Computed values

With GGA-PBEsol, we obtain for ZrRuSi in Ima2 a formation energy of -0.99 eV/atom.